First-principles data

According to PBEsol, monoclinic intermetallic Ta3Ir2Co6Al (Cm) (under 12 GPa) has an a of 8.040 Å, a b lattice parameter of 4.887 Å, a cell parameter along the c axis of 8.091 Å, a D_calc of 14.56 g/cm^3, an average nearest-neighbor distance of 2.374 Å and a shortest Ta–neighbor distance in the first coordination shell of 2.453 Å.
Experimentally, unstrained HfTiO4 (Pbcn) has a density of 7.21 g/cm³. At the PBE level, HfTiO4 (P21/m) (-1.2% biaxial strain in the (010) plane) shows an a of 6.017 Å, a b lattice parameter of 3.661 Å, a cell parameter along the c axis of 6.844 Å, a D_calc of 6.888 g/cm^3, an average nearest-neighbor distance of 1.905 Å and a shortest Ti–neighbor distance in the first coordination shell of 1.747 Å.
At the HSEsol level, a sheet of WSSe (remark: doubtful) shows an ionization potential of 5.5 eV.
According to PBEsol, hexagonal indium germanide InGe (P6_3/mmc) has a volume per atom of 24 Å^3/atom.
According to LDA, rhombohedral manganese zinc telluride MnZnTe2 (R3m) (remark: not the ground state) has a ⟨vF⟩ of 2.087 10⁵ m/s, a spin polarization near the Fermi level of -50.05 % and a maximum atom-resolved spin moment of 4.031 μB.
At the PBE level, rhombohedral scandium gallium oxide ScGaO3 (R32) (remark: doubtful) shows a harmonic mean of the directional hole effective masses of 1.394 m_e.
According to PET-OMat-S (machine-learned potential), monoclinic TlGeI3 (P2_1/m) has an E_form of -0.6 eV per atom.
At the PBE0@PBE level, orthorhombic HfZr2GeO8 (Amm2) (under 6 GPa) shows a theoretical smallest direct gap of 5.151 eV.
At the HSE06@PBE level, monoclinic HgZnSeTe (P2) (biaxial ε∥ = -1.5%, (001) plane) shows a theoretical bandgap energy of 0.6 eV.
According to r2SCAN, trigonal Ga3N2As (P3m1) has a volume per atom of 15 Å^3/atom.
At the PBE level, monoclinic lanthanum scandium niobium oxide LaScNb2O8 (C2) shows an E_form of -3.1 eV per atom.
According to r2SCAN, a sheet of TaNbS2Se2 has an electronic density of states near the Fermi level (within about 0.2 eV) of 0.474 states/eV per atom.
At the LDA level, O1-NiO2 (P-3m1) (+0.5% biaxial strain in the (0001) plane) shows an energy relative to the unstrained structure of 0.653 meV per atom and an average in-plane stress (σxx + σyy)/2 (tensile > 0) of 2.447 GPa.
At the SevenNet-0+D3(BJ) (machine-learned potential) level, trigonal In2Ga2SSe3 (P3m1) (-3% strain applied along the [11-20] axis) shows an energy relative to the unstrained structure of 4.358 meV per atom and a uniaxial stress (+ tensile, − compressive) of -1.778 GPa.
At the MACE-MPA-0 (machine-learned potential) level, tetragonal intermetallic Co2PtCuAl2 (P-4m2) shows a volume per atom of 16 Å^3/atom.
At the MACE-MPA-0 (machine-learned potential) level, HfZr2SiO8 (Amm2) shows a volume per atom of 11 Å^3/atom.
According to PBEsol, CsCl-type NiGa (lattice parameters set to NiAl values) has a total magnetic moment per atom of 0.0 μB/atom.
According to r2SCAN, hexagonal ordered Sn0.75Si0.25 (P-6m2) has a volume per atom of 31 Å^3/atom.
At the PBEsol level, trigonal ordered Ge0.25Si0.75O2 (P3m1) shows a me* of 0.58 m_e.
At the PBEsol level, Ca2TiSiO6 (Fm-3m) (+4.5% biaxial strain in the (001) plane, other dimensions held) (remark: doubtful) shows a harmonic mean of the directional hole effective masses of 1.132 m_e.
At the r2SCAN level, orthorhombic NbMo3C2N2 (Pmm2) (remark: doubtful: it includes the strain energy of another functional's geometry) shows an E_form of -0.6 eV per atom.
According to HSE06@PBE, rhombohedral SnSb2O6 (R3) has a theoretical smallest direct gap of 3.102 eV.
According to PBE, cubic potassium nickel fluoride K2NiF6 (Fm-3m) has a bulk modulus B0 of 20 GPa.
According to MACE-MPA-0 (machine-learned potential), orthorhombic Al3P2Sb (Imm2) has a bulk modulus B0 of 80 GPa.
According to PET-OMat-S (machine-learned potential), corundum-type Ti2O3 has a relative energy vs. the Pnma polymorph of -7.83 meV per atom.
At the SevenNet-l3i5 (machine-learned potential) level, monoclinic ordered In0.2Al0.8Sb (Cm) shows a bulk modulus B0 of 43 GPa.
At the PBEsol level, YSc2InN4 (I4/mmm) shows a me* of 0.30 m_e.
According to LDA, γ-TiCu (P4/nmm) has an electronic density of states near the Fermi level (within about 0.2 eV) of 0.582 states/eV per atom and a ⟨vF⟩ of 3.906 10⁵ m/s.
At the PBE level, PbBi2SnO6 (R3) shows an E_form of -1.2 eV per atom.
According to HSE03, orthorhombic BaTiTe2H2 (Pmm2) (+2.25% biaxial strain in (100), no Poisson relaxation) has a theoretical bandgap energy of 0.4 eV.
At the LDA level, WMoN2 (P63/mmc) shows an electronic density of states near the Fermi level (within about 0.2 eV) of 0.364 states/eV per atom.
At the r2SCAN level, orthorhombic lithium iron hafnium oxide LiFeHf2O6 (Amm2) (remark: not the ground state; doubtful) shows a harmonic mean of the directional hole effective masses of 1.891 m_e.